Computed values

Zr3Ge2C2 (R-3m, #166)
functional: PBEsol
E_f: -0.70 eV atom⁻¹

Al3Ag5F14 (P4/mnc, #128)
functional: r2SCAN+D4
E_f: -2.67 eV atom⁻¹

WSi2P4 (R3m)
functional: r²SCAN
E_f: -0.30 eV atom⁻¹

Ni15Au6Si (P3)
functional: r²SCAN
E_f: 0.01 eV atom⁻¹